According to DD-PBE0 on HSE06 geometries, the (Va_N + Ca_Al) complex in wurtzite aluminum nitride (charge +1, spin 1/2, about Cs symmetry, nucleus: Ca with 4 N at 2.19 to 2.87 Å, part of the defect, 3.11 Å from the atom with the most spin) has a C_Q(⁴³Ca) of -2.68 MHz and a spin density integrated over the atom's Voronoi cell of 0.163 electrons.
According to r2SCAN on HSE06 geometries, the (Ca_Ga + Be_Ga) complex in beta-gallium oxide (charge -1, spin 1/2, on the Ga site with 4 O at a mean 1.84 Å and the Ga site with 6 O at a mean 2.00 Å, about C1 symmetry, nucleus: Ca with 6 O at 2.15 to 2.35 Å, part of the defect, 2.33 Å from the atom with the most spin) has a C_Q(⁴³Ca) of -3.89 MHz and a spin density integrated over the atom's Voronoi cell of -0.001 electrons.
At the PBEsol on HSE06 geometries level, the (Ca_Hf + C_O) complex in monoclinic hafnium oxide (charge -1, spin 1/2, on the O site with 3 Hf at a mean 2.08 Å, about C1 symmetry, nucleus: Ca with 6 O at 2.20 to 2.41 Å, part of the defect, 2.93 Å from the atom with the most spin) shows a C_Q(⁴³Ca) of -3.76 MHz and a spin density integrated over the atom's Voronoi cell of 0.001 electrons.
At the r2SCAN on HSE06 geometries level, C on Al's site next to Ca on Al's site in alpha-Al2O3 in R-3c (charge -1, spin 1/2, about C1 symmetry, nucleus: Ca with 6 O at 2.06 to 2.37 Å, part of the defect, 3.18 Å from the atom with the most spin) shows a C_Q(⁴³Ca) of -4.31 MHz and a spin density integrated over the atom's Voronoi cell of 0.003 electrons.
According to r2SCAN on HSE06 geometries, Ca on Ga's site next to In on Ga's site in wurtzite GaN in P63mc (charge 0, spin 1/2, about C1 symmetry, nucleus: Ca with 4 N at 2.20 to 2.26 Å, part of the defect, 2.26 Å from the atom with the most spin) has a C_Q(⁴³Ca) of -2.89 MHz and a spin density integrated over the atom's Voronoi cell of 0.037 electrons.